Calculated properties

O vacancy near the Si(001)/SiO₂ boundary (model no. 3), 0.1 Å into the amorphous SiO2 from interface 1, total charge 0, reaction: Si-Si + NH3 → Si-NH2 + H-Si by RPBE (remark: one path at one site in one model; the bonds that change differ from those named; not checked against measurements) → activation energy of the forward reaction 1.90 eV, reverse barrier 1.93 eV, energy of the final state relative to the initial state -0.03 eV
an O vacancy near the interface of orthorhombic HfO2(100) on amorphous SiO2, 5.8 Å into the orthorhombic HfO2 from interface 1, total charge +1, reaction: H in the O vacancy → the vacancy + H on a nearby anion by HISS (remark: one path at one site in one model; not checked against measurements) → activation energy of the forward reaction 3.06 eV, reverse barrier 0.12 eV, energy of the final state relative to the initial state 2.95 eV
near-interface O dangling bond (one Si back-bond) for SiO₂ on Si₀.₇₅Ge₀.₂₅(110) biaxially strained to the Si lattice constant, 5.7 Å into the amorphous SiO2 from interface 1, total charge 0, reaction: O-H → bare O + H on a nearby anion by DFT-HSE06 (remark: one path at one site in one model; not checked against measurements) → activation energy of the forward reaction 2.56 eV, reverse barrier 0.11 eV, energy of the final state relative to the initial state 2.45 eV